Computed values

DFT-PBEsol run on LaRuCoAs2 in I-4m2 finished: resistivity at 300 K = 56.1 μΩ cm
DFT-r2SCAN run on fcc copper, under uniaxial strain of -1% in the [110] direction finished: resistivity at 300 K = 1.7 μΩ cm [experiment: unstrained Cu (Fm-3m): resistivity 1.75 μΩ cm (not hard-drawn)]
DFT-r2SCAN run on Ti2TaCd in Fm-3m finished: resistivity at 300 K = 51.6 μΩ cm
DFT-PBEsol run on SrMgAg5 in I-4m2 finished: resistivity at 300 K = 9.8 μΩ cm